HSE06 predicts that TlBaPrSc2Se2S4 (Cc) (remark: 4f levels left out) has a theoretical least direct gap of 2.24 eV.